{"formula": "YRhC2", "sg": "Amm2", "xc": "r2SCAN", "mean Bader charge (Y) [e]": 1.91, "mean Bader charge (Rh) [e]": -0.27, "mean Bader charge (C) [e]": -0.82}
{"formula": "LiAuPo", "sg": "F4̄3m", "xc": "r2SCAN", "nearest neighbours (Au–Po) [Å]": 2.87, "nearest neighbours (Li–Au) [Å]": 2.87}
{"formula": "Sc₅HfZn₄", "sg": "P4/mmm", "xc": "r2SCAN", "plasma frequency [eV]": 3.29, "rms Fermi velocity [×10⁵ m/s]": 3.18, "resistivity times mean free path [×10⁻¹⁶ Ω m²]": 15.7, "lowest plasma frequency [eV]": 1.96, "highest plasma frequency [eV]": 3.78, "resistivity times mean free path along best axis [×10⁻¹⁶ Ω m²]": 12.2}
{"formula": "NiV₃(PO₄)₆", "sg": "P1", "xc": "r2SCAN+U", "mean Bader charge (Ni) [e]": 1.65, "mean Bader charge (V) [e]": 2.51, "mean Bader charge (P) [e]": 3.90, "mean Bader charge (O) [e]": -1.36}
{"formula": "Hf4AuPN2", "sg": "P-6m2", "xc": "r2SCAN", "volume [Å³/atom]": 15.2}
{"formula": "Y(ClO₄)₃", "sg": "P6₃/m", "xc": "r2SCAN shifted to the HSE06 gap", "onset of direct absorption at 1 per μm [eV]": 7.43, "computed onset above band gap [eV]": 0.09, "onset of direct absorption at 10 per μm [eV]": 7.75, "direct absorption at 589 nm [per μm]": 0.00, "efficiency of an ideal solar cell 0.5 μm thick by direct absorption [%]": 0.0}
{"formula": "lanthanum tungsten nitride (LaWN₃)", "sg": "R3m", "xc": "r2SCAN shifted to the HSE06 gap", "computed onset above band gap [eV]": 1.24, "onset of direct absorption at 10 per μm [eV]": 2.78, "direct absorption at 589 nm [per μm]": 0.00, "efficiency of an ideal solar cell 0.5 μm thick by direct absorption [%]": 3.9}
{"formula": "La₂Au₄InGe₃", "sg": "P4̄m2", "xc": "r2SCAN", "absorption of a small sphere in water (400 to 700 nm) [μm²/μm³]": 15, "absorption of a small sphere in water (700 to 1350 nm) [μm²/μm³]": 6.1}
{"formula": "C17H16BrClN2Pt", "sg": "P-1", "xc": "r2SCAN+rVV10", "field gradient Vzz (Br) [×10²¹ V/m²]": 73.3, "field gradient's asymmetry (Br)": 0.11, "quadrupole coupling size (Br) [MHz]": 547, "highest NQR line (Br) [MHz]": 274, "field gradient Vzz (Cl) [×10²¹ V/m²]": 15.6, "field gradient's asymmetry (Cl)": 0.15}
{"formula": "Sr₃P₂O₂S₆", "sg": "P3̄m1", "xc": "r2SCAN", "bulk over shear modulus": 2.98, "longitudinal sound speed [km/s]": 4.29, "transverse sound speed [km/s]": 2.07, "mean sound speed [km/s]": 2.33, "Debye temperature [K]": 245, "minimum lattice thermal conductivity [W/(m K)]": 0.59}
{"formula": "CaPd9In2", "sg": "P4/mmm", "xc": "r2SCAN", "nearest neighbours (Pd–Pd) [Å]": 2.79, "nearest neighbours (Pd–In) [Å]": 2.81, "nearest neighbours (Ca–Pd) [Å]": 2.85}
{"formula": "Ca3PtAl3Si2", "sg": "P-62m", "xc": "r2SCAN", "electrons per atom (filled shells, Pt 5d)": 9.1, "band centre from the Fermi level (filled shells, Pt 5d) [eV]": -3.39, "electrons per atom (filled shells, Al 3p)": 2.4, "band centre from the Fermi level (filled shells, Al 3p) [eV]": -2.99, "electrons per atom (filled shells, Si 3p)": 3.6, "band centre from the Fermi level (filled shells, Si 3p) [eV]": -1.92}
{"formula": "AgCuIn₁₀S₁₆", "sg": "P4̄m2", "xc": "r2SCAN", "electron density of states mass [m_e]": 0.13, "effective density of conduction states at 300 K [per cm³]": 1.1e+18, "distance to the next conduction band [eV]": 1.03, "hole mass [m_e]": 1.9, "hole density of states mass [m_e]": 4.6, "effective density of valence states at 300 K [per cm³]": 2.5e+20}
{"formula": "Mg2InBi2", "sg": "P4/mbm", "xc": "r2SCAN+rVV10", "band centre from the Fermi level (filled shells, Bi 6p) [eV]": -2.78}
{"formula": "BaCaSn₃", "sg": "P4₂/mmc", "xc": "r2SCAN", "unscreened plasma energy of free electrons [eV]": 3.21, "least unscreened plasma energy over polarisations [eV]": 2.93, "lowest plasmon [eV]": 10.57, "plasmonic quality −ε1/ε2 at 633 nm": 0.08, "sunlight absorbed by an opaque piece [%]": 48, "daylight through a 10 nm film [%]": 29}
{"formula": "cubic Laves phase UMn₂", "xc": "r2SCAN", "interband ε2 (0.5 eV)": 71, "interband ε2 (0.75 eV)": 56, "interband ε2 (1 eV)": 62, "interband ε2 (1.25 eV)": 54, "interband ε2 (1.5 eV)": 54, "interband ε2 (2 eV)": 28}